First-principles data

1. BaNiO2 (space group Cmcm), (131) surface, no spin: r2SCAN+rVV10 (remark: may be polar) surface energy 1.29 J/m2
2. SmAu2Si2 (space group I4/mmm): r²SCAN bulk modulus 125 GPa